Computed values

Gd3SbO7 [Cmcm]; DFT-r2SCAN (remark: the magnetic order is undecided); largest atomic moment: 6.88 μB; magnetisation: 0.00 T; lead of parallel spins over the best other order: -3 meV per magnetic atom
LiMg$_{24}$Ni$_7$O$_{32}$ [P4/mmm, no. 123]; r2SCAN+U; largest atomic moment: 1.65 μB; magnetisation: 0.02 T; lead of parallel spins over the best other order: -64 meV per magnetic atom
manganous nitrate [Pa$\bar{3}$, no. 205]; HSE06+D3 (remark: the magnetic order is undecided); largest atomic moment: 4.34 μB; magnetisation: 0.00 T; lead of parallel spins over the best other order: -1 meV per magnetic atom
Ni16Sn15MoO48 [P1]; r2SCAN+U (remark: the magnetic order is undecided); largest atomic moment: 1.71 μB; magnetisation: 0.24 T; lead of parallel spins over the best other order: -14 meV per magnetic atom